Ir(111), with a quarter layer of O in fcc hollows (2×2), surface Ir atom (bonded to 9 Ir, and to I of the adsorbate; 1.2 Å below the adsorbate-free surface's top heavy atom; one of 3 alike) beside intact adsorbed HfI4, coverage 0.98 per nm²
functional: r²SCAN on r²SCAN+rVV10 geometries
remark: partly dissociated, with a bond stretched by over 18%; at best metastable, as a reacted form is lower; a bond of the surface opens
ground-state q_Bader(Ir): -0.05 e
QTAIM charge of Ir in the presence of the core hole, including the hole's charge: -0.20 e
difference between the highest and lowest initial-state Ir 4f7/2 shifts of like atoms: 0.29 eV

an extra Ir atom in amorphous HfSiO4, charge 0, mean over cells' lowest sites
functional: r2SCAN
remark: a learned potential made the glass
net atomic charge of Ir from Bader analysis: 0.08 e
total spin moment M_tot: 1 μ_B

excess Ir atom in non-crystalline TiB2, starting positions at the largest voids, after relaxation, mean over sites
functional: r2SCAN
remark: a learned potential made the glass
q_Bader(Ir) at the lowest-barrier saddle point: -0.90 e
volume enclosed by the zero-flux surfaces around Ir at the lowest-barrier hop's saddle point: 19.3 Å³
Ir magmom at the transition state of the easiest hop: 0.0 μ_B
first-neighbor distance of Ir at the saddle of the hop with the lowest activation energy: 2.06 Å

one Ir atom on free-standing monolayer graphene with a single C vacancy at 2% biaxial stretching, at its adsorption site
functional: r²SCAN+rVV10
net atomic charge of Ir from Bader analysis: 0.46 e
Hirshfeld magnetic moment of Ir: 0.44 μ_B
total spin moment M_tot: 1 μ_B
minimum Ir–C distance: 1.88 Å

an extra Ir atom in amorphous Ni55W45, relaxed from the largest voids, mean over sites
functional: r2SCAN
remark: a learned potential made the glass
q_Bader(Ir) at the lowest-barrier saddle point: -0.96 e
volume enclosed by the zero-flux surfaces around Ir at the lowest-barrier hop's saddle point: 17.7 Å³
Ir magmom at the transition state of the easiest hop: 0.0 μ_B
first-neighbor distance of Ir at the saddle of the hop with the lowest activation energy: 2.32 Å

scandium trialuminide [Pm-3m, No. 221], point defect Ir_Al
functional: r2SCAN
q_Bader(Ir): -3.49 e
Ir magnetic moment: 0.0 μ_B
relaxation volume: -3.6 Å³
minimum Ir-Al distance: 2.76 Å
minimum Ir-Sc distance: 2.95 Å

an extra Ir atom in amorphous Ir45Ta55, relaxed from the largest voids, mean over sites
functional: r2SCAN
remark: a learned potential made the glass
Bader charge of Ir at rest: -1.28 e
volume of the Bader basin of Ir at its resting site: 19.0 Å³
Ir magnetic moment at the energy minimum: 0.0 μ_B
nearest-neighbor distance of Ir in the relaxed structure: 2.53 Å

excess Ir atom in non-crystalline Hf41Si11N48, starting positions at the largest voids, after relaxation, mean over sites
functional: r2SCAN
remark: a learned potential made the glass
Bader charge of Ir at rest: -1.65 e
volume of the Bader basin of Ir at its resting site: 26.2 Å³
Ir magnetic moment at the energy minimum: 0.0 μ_B
nearest-neighbor distance of Ir in the relaxed structure: 2.21 Å